Q: What does HISS give for Ba2UNiO6 [Fm-3m]?
A: The computed band gap is 4.33 eV.

Q: What does r2SCAN+SOC give for a neutral platinum-on-palladium antisite defect (Pt<sub>Pd</sub>) (next to 2 Ag, 8 Pd and 2 Pt) in Ag1 Pd6 Pt1 [P4/mmm] (32-atom cell)?
A: The density of states within about 0.4 eV of the Fermi level is 1.345 states/eV per atom.

Q: What does HSE give for a neutral Bi vacancy (8-fold site) in Bi3O4Br [P4/mmm] (32-atom cell) (remark: doubtful)?
A: The computed widest gap near the Fermi level is 0.920 eV.

Q: What does mBEEF give for Rh2 Sn1 Y3 [P4/mmm]?
A: The computed band gap is 0.00 eV.

Task: estimate the r²SCAN result for Bi substituting for Sc in Sc2Zr3N4 [P-3m1] (1 in 8).
Answer: substitution energy 7.92 eV

Q: What does HSE give for Cl2 Fr4 O1 [I4/mmm]?
A: The computed smallest direct gap is 1.259 eV.

Task: estimate the r²SCAN result for Cd1 Cu2 Ge1 S2 Se2 [Fmm2].
Answer: mean distance from S to its 4 nearest neighbours 2.357 Å

Q: What does HSE give for the (11-20) surface of PdAg [P-6m2] (4.2 Å film)?
A: The computed band gap is 0.00 eV.

Task: estimate the DFT-LDA result for the (100) surface of ScNi2B2C [I4/mmm] (6.7 Å film).
Answer: work function 4.55 eV

Q: What does r2SCAN-L give for a (110)-oriented surface of La5 P4 S1 [I4/mmm] (11.9 Å film) (remark: doubtful: it includes the strain energy of another functional's geometry)?
A: The surface energy is 0.67 J/m2.

Q: What does OFR2 give for Cu substituting for Ge in Ca3ZnAl3Ge2 [P31m] (1 in 6)?
A: The density of states within about 0.4 eV of the Fermi level is 0.326 states/eV per atom.

Q: What does HSE give for a neutral tantalum-site vacancy (V<sub>Ta</sub>) in Al1 Si1 Ta4 [P4/mcc] (24-atom cell, from the pure elements) (remark: doubtful: it includes the strain energy of another functional's geometry)?
A: The formation energy is 3.57 eV.

Q: What does DFT-LDA give for tin on the indium site (Sn<sub>In</sub>) (site 4 of 8) in ordered InTe<sub>0.25</sub>Se<sub>0.5</sub>S<sub>0.25</sub> [Pm] (1 in 16) (remark: doubtful: it includes the strain energy of another functional's geometry)?
A: The substitution energy is 1.16 eV.

Q: What does r2SCAN+rVV10 give for a nanosheet of ordered PtS<sub>0.75</sub>Se<sub>1.25</sub> (remark: doubtful)?
A: The electron affinity is 4.24 eV.

Task: estimate the GGA-PBEsol result for Rh5Pt4 [I4/mmm].
Answer: formation energy -0.02 eV/atom

Task: estimate the r²SCAN result for a neutral arsenic interstitial (As<sub>i</sub>) in As2 Cu4 Sr1 [P4<sub>2</sub>/mnm] (28-atom cell).
Answer: largest shift of a host atom 0.929 Å